DFT results

A neutral missing Hf atom (v$_\text{Hf}$) in a sheet of HfSSe (supercell of 36 atoms) was studied in WC (remark: doubtful), where its ionization potential equals 6.06 eV.
In the lab, bulk As (orthorhombic, Cmce) shows a band gap of 0.3 eV (approximate, electrical gap, conductivity vs temperature). A two-dimensional (2D) nanosheet of As (Cmce) (N = 2 layers) was studied in LDA, where its calculated smallest direct gap equals 0.362 eV.